Formula	System	Method	Remark	Hirshfeld moment of Ag [μB]	Net spin moment [μB]
single Ag adatom on free-standing pristine graphene under 6% biaxial tensile strain	at its adsorption site	r2SCAN+rVV10	the spin state depends on the k-mesh	0.72	0.99